DFT (r2SCAN) run on V8N in P42/mnm, #136 finished: mean on site force constant (V) = 183 N/m, mean on site force constant (N) = 292 N/m
DFT (r2SCAN) run on ScCo2Si2 in I4/mmm finished: mean on site force constant (Sc) = 95 N/m, mean on site force constant (Co) = 250 N/m, mean on site force constant (Si) = 238 N/m